LiCaI$_{3}$ [P2$_{1}$/m, #11] by r²SCAN+rVV10 -> mean Bader basin volume (Li) 4.2 Å³, mean Bader basin volume (Ca) 14.6 Å³, mean Bader basin volume (I) 55.0 Å³
Ba$_{2}$PO$_{3}$N [Pnma, #62] by r²SCAN -> mean Bader basin volume (Ba) 23.4 Å³, mean Bader basin volume (P) 3.1 Å³, mean Bader basin volume (O) 15.1 Å³, mean Bader basin volume (N) 17.2 Å³
Cs2NaWCl6 [Fm-3m] by r²SCAN+U+rVV10 -> mean Bader basin volume (Cs) 36.2 Å³, mean Bader basin volume (Na) 8.7 Å³, mean Bader basin volume (W) 14.7 Å³, mean Bader basin volume (Cl) 30.4 Å³
Pt$_{2}$GaSi$_{2}$ [P6$_{3}$/mmc, #194] by r²SCAN -> mean Bader basin volume (Pt) 23.4 Å³, mean Bader basin volume (Ga) 13.2 Å³, mean Bader basin volume (Si) 10.7 Å³
BaPtSn$_{2}$Ge [I4mm, #107] by r²SCAN -> mean Bader basin volume (Ba) 26.2 Å³, mean Bader basin volume (Pt) 27.2 Å³, mean Bader basin volume (Sn) 24.4 Å³, mean Bader basin volume (Ge) 23.7 Å³
tetragonal TbNi₉In₂ [P4/mbm] by r²SCAN -> mean Bader basin volume (Tb) 16.0 Å³, mean Bader basin volume (Ni) 12.5 Å³, mean Bader basin volume (In) 16.1 Å³
TlMn$_{2}$InCl$_{6}$ [C2/c, #15] by r²SCAN+U+rVV10 -> mean Bader basin volume (Tl) 30.2 Å³, mean Bader basin volume (Mn) 14.3 Å³, mean Bader basin volume (In) 28.4 Å³, mean Bader basin volume (Cl) 32.7 Å³
KInF4 [Pnma] by r²SCAN -> mean Bader basin volume (K) 19.8 Å³, mean Bader basin volume (In) 11.2 Å³, mean Bader basin volume (F) 16.5 Å³
ordered InBr$_{0.25}$Cl$_{0.75}$ [Pmn2$_{1}$, #31] by r²SCAN+rVV10 -> mean Bader basin volume (In) 31.0 Å³, mean Bader basin volume (Br) 33.0 Å³, mean Bader basin volume (Cl) 28.4 Å³
Sc6Ru5Pt [Immm] by r²SCAN -> mean Bader basin volume (Sc) 10.0 Å³, mean Bader basin volume (Ru) 22.5 Å³, mean Bader basin volume (Pt) 24.9 Å³
Zr$_{4}$C$_{2}$S [R$\bar{3}$m, #166] by r²SCAN -> mean Bader basin volume (Zr) 15.8 Å³, mean Bader basin volume (C) 15.1 Å³, mean Bader basin volume (S) 21.2 Å³
Nd$_{2}$Re$_{3}$Si$_{5}$ [P4/mnc, #128] by r²SCAN -> mean Bader basin volume (Nd) 18.4 Å³, mean Bader basin volume (Re) 19.7 Å³, mean Bader basin volume (Si) 15.4 Å³
Rb$_{3}$DyBi$_{2}$S$_{6}$ [C2/m, #12] by r²SCAN+rVV10 -> mean Bader basin volume (Rb) 27.4 Å³, mean Bader basin volume (Dy) 16.0 Å³, mean Bader basin volume (Bi) 22.2 Å³, mean Bader basin volume (S) 32.0 Å³
Ca$_{3}$YAg$_{4}$ [P4/mmm, #123] by r²SCAN -> mean Bader basin volume (Ca) 15.2 Å³, mean Bader basin volume (Y) 17.1 Å³, mean Bader basin volume (Ag) 33.9 Å³
Cr$_{2}$P (dichromium phosphide) [Pnma, #62] by r²SCAN -> mean Bader basin volume (Cr) 10.7 Å³, mean Bader basin volume (P) 17.0 Å³
Sc$_{5}$Sb$_{2}$P [Pnma, #62] by r²SCAN -> mean Bader basin volume (Sc) 13.6 Å³, mean Bader basin volume (Sb) 37.1 Å³, mean Bader basin volume (P) 30.2 Å³
Zr$_{10}$Al$_{3}$Sb$_{3}$ [P$\bar{6}$2m, #189] by r²SCAN -> mean Bader basin volume (Zr) 18.5 Å³, mean Bader basin volume (Al) 24.3 Å³, mean Bader basin volume (Sb) 29.8 Å³
Ba$_{3}$CeCr$_{2}$O$_{9}$ [C2, #5] by r²SCAN+U -> mean Bader basin volume (Ba) 21.4 Å³, mean Bader basin volume (Ce) 14.6 Å³, mean Bader basin volume (Cr) 7.0 Å³, mean Bader basin volume (O) 12.5 Å³
MgNiB$_{4}$ [Pbam, #55] by r²SCAN -> mean Bader basin volume (Mg) 5.0 Å³, mean Bader basin volume (Ni) 9.7 Å³, mean Bader basin volume (B) 9.2 Å³
orthorhombic ScTaNi₂Sn₂ [Pmn2₁] by r²SCAN -> mean Bader basin volume (Sc) 11.3 Å³, mean Bader basin volume (Ta) 16.4 Å³, mean Bader basin volume (Ni) 16.9 Å³, mean Bader basin volume (Sn) 23.8 Å³
CuPdSbS$_{3}$ [P2$_{1}$2$_{1}$2$_{1}$, #19] by r²SCAN -> mean Bader basin volume (Cu) 13.3 Å³, mean Bader basin volume (Pd) 18.1 Å³, mean Bader basin volume (Sb) 22.8 Å³, mean Bader basin volume (S) 22.1 Å³
Sr$_{3}$Ag$_{2}$Au$_{3}$ [Cmcm, #63] by r²SCAN -> mean Bader basin volume (Sr) 20.4 Å³, mean Bader basin volume (Ag) 25.6 Å³, mean Bader basin volume (Au) 32.7 Å³
Sr$_{6}$TaO$_{8}$ [Fm$\bar{3}$m, #225] by r²SCAN -> mean Bader basin volume (Sr) 18.2 Å³, mean Bader basin volume (Ta) 9.1 Å³, mean Bader basin volume (O) 17.5 Å³
Ca$_{5}$Al$_{3}$ [I4/mcm, #140] by r²SCAN -> mean Bader basin volume (Ca) 18.0 Å³, mean Bader basin volume (Al) 53.1 Å³
Sr$_{2}$Cu$_{6}$Ge$_{2}$P$_{3}$ [I4/mmm, #139] by r²SCAN -> mean Bader basin volume (Sr) 17.0 Å³, mean Bader basin volume (Cu) 13.5 Å³, mean Bader basin volume (Ge) 19.6 Å³, mean Bader basin volume (P) 20.1 Å³
ErCoC [P4$_{2}$/mmc, #131] by r²SCAN -> mean Bader basin volume (Er) 14.6 Å³, mean Bader basin volume (Co) 16.4 Å³, mean Bader basin volume (C) 13.2 Å³
Ca$_{2}$BiInO$_{6}$ [P2$_{1}$/c, #14] by r²SCAN -> mean Bader basin volume (Ca) 11.8 Å³, mean Bader basin volume (Bi) 12.3 Å³, mean Bader basin volume (In) 11.5 Å³, mean Bader basin volume (O) 14.1 Å³
LiTlMnCl$_{6}$ [P312, #149] by r²SCAN+U+rVV10 -> mean Bader basin volume (Li) 3.5 Å³, mean Bader basin volume (Tl) 18.1 Å³, mean Bader basin volume (Mn) 11.1 Å³, mean Bader basin volume (Cl) 27.9 Å³
Li$_{3}$CrO$_{4}$ (lithium chromate(V)) [Pc, #7] by r²SCAN+U -> mean Bader basin volume (Li) 3.0 Å³, mean Bader basin volume (Cr) 7.5 Å³, mean Bader basin volume (O) 16.6 Å³
Sc$_{2}$TiAl$_{3}$ [P6$_{3}$/mmc, #194] by r²SCAN -> mean Bader basin volume (Sc) 13.1 Å³, mean Bader basin volume (Ti) 15.8 Å³, mean Bader basin volume (Al) 23.7 Å³
Pd$_{5}$CuZn$_{4}$ [P4/mmm, #123] by r²SCAN -> mean Bader basin volume (Pd) 16.4 Å³, mean Bader basin volume (Cu) 11.2 Å³, mean Bader basin volume (Zn) 11.0 Å³
Zr$_{3}$Sn [Pmmn, #59] by r²SCAN -> mean Bader basin volume (Zr) 20.0 Å³, mean Bader basin volume (Sn) 29.7 Å³